DFT results

r2SCAN+rVV10 predicts that a film of Cu(110) on SrZn2P2(0001) has a shortest distance across of 2.31 Å and an interface dipole of 0.378 eV.